First-principles data

r2SCAN predicts that an In atom (bonded to 5 O; to 6 O without the defect; 3.61 Å from the defect) at an O vacancy holding two H (charge 0; as two H on metals; the missing O was bonded to 2 In and 2 Zn; nearest metals Zn at 1.8 Å, Zn at 2.0 Å, In at 2.2 Å, Ga at 3.4 Å and Ga at 3.5 Å) in amorphous InGaZnO4 (cooled at 270 K/ps) (remark: such values missed their lab check, which had only other elements; a learned potential made the glass; includes a lasting rearrangement of the glass) has a C_Q (e²qQ/h) of ¹¹⁵In of -302 MHz and an EFG asymmetry parameter η of 0.66.
HISS predicts that V_O–H complex near the a-HfO2/a-In2O3 interface (1.0 Å from interface 1 on the amorphous HfO2 side) (remark: one site in one model; not checked against measurements) has an energy released on binding a free H atom, with the defect in charge state +1 both before and after of 3.27 eV.
detailed balance with unit sticking on optB88-vdW//rev-vdW-DF2 predicts that AlH2F adsorbed on Mo(110) (remark: the same calculation in rev-vdW-DF2 missed its lab check on binding energies; some starts fell apart, so it may be short-lived) has a lg(k_des/s⁻¹) at T = 200 °C of -13.8, a lg(k_des/s⁻¹) at T = 300 °C of -8.5 and a lg(k_des/s⁻¹) at T = 400 °C of -4.9.
transition-state theory on ωB97M-V//r2SCAN+rVV10 gives the reaction O-H* + SiCl4 → O-SiCl3* + HCl (first ligand exchange) on hydroxyl-terminated α-Al2O3(0001), 15.3 bridging OH per nm² (periodic surface cell, 1.37 nm²) (remark: r2SCAN+rVV10 missed its lab check on barriers) a log10(rate/s⁻¹) per free site from the gas at 1 Torr, 100 °C of -3.6, a log10(rate/s⁻¹) per free site from the gas at 1 Torr, 200 °C of -2.6, a log10(rate/s⁻¹) per free site from the gas at 1 Torr, 300 °C of -1.9, a log10(rate/s⁻¹) per free site from the gas at 1 Torr, 400 °C of -1.3, a log10[k(100 °C)/s⁻¹], starting from the adsorbed state of 1.4 and a log10[k(200 °C)/s⁻¹], starting from the adsorbed state of 3.6.